First-principles data

compound & symmetry & system & method & remark & result & measured \\
\hline
monoclinic BeZn$_3$Al$_4$Sb$_4$Te$_4$ & Pm & - & r2SCAN+rVV10 & - & bulk modulus K 55 GPa & - \\
rhombohedral SrHf$_2$O$_2$N$_2$ & R$\bar{3}$m & - & rev-vdW-DF2 & - & ρ 7.90 g cm⁻³ & - \\
Ir2Sn3 & P63/mmc & - & r2SCAN & - & V/N 20.6 Å³ per atom & - \\
triclinic In$_2$GaAlSiTe$_4$ & P1 & - & r2SCAN+rVV10 & - & ρ 5.11 g cm⁻³; ΔE vs. competing phases 35 meV atom⁻¹; cohesive energy per atom 3.35 eV atom⁻¹ & - \\
monoclinic Ir$_2$Pt$_6$Si$_3$B & Cm & element: B & a learned potential, harmonic, on a structure that the potential relaxed and DFT didn't & - & frequency of the softest zone-centre optic mode with a machine-learning interatomic potential (negative when imaginary) 48 cm⁻¹; highest Γ-point phonon frequency without LO-TO splitting (machine-learning potential) 577 cm⁻¹; lowest vibrational wavenumber among modes that double the unit cell (machine-learned force field, negative when imaginary) 26 cm⁻¹; most negative phonon frequency (MLIP, 0 if no imaginary modes) 0 cm⁻¹; highest phonon wavenumber calculated with a machine-learning force field 621 cm⁻¹; average phonon frequency from a machine-learning interatomic potential 224 cm⁻¹ & - \\
cubic Rb$_2$Ni$_2$Cr$_3$O$_{12}$ & P2$_1$3 & temperature: 300 & r2SCAN+U & - & r2SCAN+U BTE 4ph share of heat-carrying phonon scattering at T = 300 K 24.6 %; MFP above which phonons contribute half of κ$_L$ at 300 K from the Boltzmann transport equation with r²SCAN+U 15.2 nm & - \\
tetragonal ZrSnO$_4$ & I$\bar{4}$m2 & temperature: 300 & Boltzmann equation in PET-MAD, on a structure that the potential relaxed and DFT didn't & - & direction-averaged lattice thermal conductivity at 300 K from the phonon BTE with a machine-learning interatomic potential 19.19 W/(m·K); phonon thermal conductivity in the direction of highest conductivity at 300 K from Boltzmann transport calculations with an ML potential 23.11 W/(m·K); lowest directional lattice thermal conductivity at 300 K from the Boltzmann transport equation with a machine-learning interatomic potential 11.35 W/(m·K); lattice thermal conductivity anisotropy ratio κ$_{max}$/κ$_{min}$ at 300 K (BTE, machine-learned potential) 2.03; direction-averaged LTC in the isotopically pure limit at 300 K (MLP-based phonon BTE) 19.50 W/(m·K); average phonon linewidth-to-frequency ratio at 300 K from the Boltzmann transport equation with a machine-learned interatomic potential 1.24 % & - \\
monoclinic metaboric acid & Cc & - & r2SCAN & - & heat of formation -1.96 eV atom⁻¹ & (HBO2)3 (orthorhombic, Pnma): formation enthalpy = -2368 kJ/mol \\
monoclinic TlSbSe$_2$ & P2$_1$/m & - & r2SCAN+rVV10 & - & heat of formation -0.39 eV atom⁻¹ & - \\
monoclinic Ca$_2$FePdH$_6$ & C2/m & - & r2SCAN & - & heat of formation -0.45 eV atom⁻¹ & - \\
triclinic Sr$_2$ZrTi(BO$_3$)$_4$ & P$\bar{1}$ & - & r2SCAN & - & heat of formation -3.10 eV atom⁻¹ & - \\
orthorhombic Ba$_2$HfTe$_2$Se$_2$ & Pbam & - & HSE06 & - & calculated band gap E$_g$ 1.44 eV & - \\
rhombohedral BiSbSe$_3$ & R3m & carriers: holes, per-atom: 0.1 & r2SCAN & - & r2SCAN superconducting transition temperature at a doping of 0.1 holes per atom 6.1 K; superconducting critical temperature T$_c$ at a hole doping of 0.1 per atom (anisotropic theory, r2SCAN) 6.2 K; r2SCAN electron-phonon coupling constant λ at a doping of 0.1 holes per atom 0.95; Allen–Dynes log-average phonon frequency (0.1 holes/atom, r2SCAN) 8.2 meV & - \\
GeSiS4 & P-4m2 & - & r2SCAN+rVV10 & - & G-modulus 21 GPa; E 52 GPa & - \\
trigonal In$_2$AsP & P3m1 & - & r2SCAN+rVV10 & - & bulk modulus K 65 GPa & - \\
FeIrSb5Te & C2/m & (101) surface, no spin & r2SCAN & may be polar & surface energy γ 0.99 J m-2 & - \\